[rev-vdW-DF2] reaction Si2H6* → 2 SiH3* on Co/Si-terminated CoSi(100) precovered with 0.6 iPr-dad per nm², 1.56 nm² cell, iPr-dad: 1,4-diisopropyl-1,4-diazabutadiene (remark: not checked against measurements; it may split as it lands): reaction energy relative to isolated adsorbed species, without coadsorbate interactions = -0.44 eV